At the r²SCAN level, a neutral aluminum vacancy (V_Al) (site 2 of 3) in HfAl3 in C2/m, no. 12 (32-atom cell, Hf-rich) shows a formation energy E_f of 1.33 eV.